Computed values

DFT-HSE06 gives a S–Sc defect pair (S_N–Sc_Ga) in wurtzite gallium mononitride (space group No. 186) (remark: shallow levels aren't counted) an only thermodynamically stable charge state of 1 e.